Q: What does r2SCAN+rVV10 give for C2HCuN4O2 [P2_12_12_1]?
A: The calculated energy band gap is 0.95 eV.

Task: estimate the HSE result for HfZr2Ni3PdAs4 [Pm].
Answer: calculated energy band gap 0.00 eV

Q: What does HSE give for Yb2CoH5 [I4mm]?
A: The calculated energy band gap is 0.73 eV.

Task: estimate the r²SCAN result for Au3GaAl [Pmmn].
Answer: calculated energy band gap 0.00 eV